DFT results

BaAg2SnS4 (space group I222) | hybrid DFT (HSE06) | lowest zone-centre optic mode frequency (negative when imaginary) 42.40 1/cm
LaFClI (space group R3m) | SevenNet-l3i5+D3(BJ) (machine-learned potential) | lowest zone-centre optic mode frequency (negative when imaginary) 69.47 1/cm
SrCd2O3 (space group Cmmm) | DFT-PBEsol | lowest zone-centre optic mode frequency (negative when imaginary) -162.4 1/cm
chalcopyrite copper gallium selenide | DFT (r2SCAN) | lowest zone-centre optic mode frequency (negative when imaginary) 65.49 1/cm | mean κ_lat (T = 300 K) 8.327 W m-1 K-1 | lattice thermal conductivity perpendicular to the c axis at 300 K 8.158 W m-1 K-1 | phonon thermal conductivity along the c-axis at 300 K 8.665 W m-1 K-1 | mean phonon thermal conductivity κph at 300 K, excluding phonon-isotope scattering 8.401 W m-1 K-1
HgZn3SeTe3 (space group Pmm2), +3.38% shear strain between [100] and [010] | DFT-PBEsol | lowest zone-centre optic mode frequency (negative when imaginary) 26.84 1/cm
corundum-type indium sulphide, +1% biaxial strain in the (10-10) plane | DFT-PBEsol | lowest zone-centre optic mode frequency (negative when imaginary) 61.12 1/cm
MnRh2Al3 (space group P4/mmm) | DFT-PBEsol | lowest zone-centre optic mode frequency (negative when imaginary) 124.0 1/cm
Hf3Ru2Cu (space group P4/mmm) | DFT (r2SCAN) | lowest zone-centre optic mode frequency (negative when imaginary) 69.59 1/cm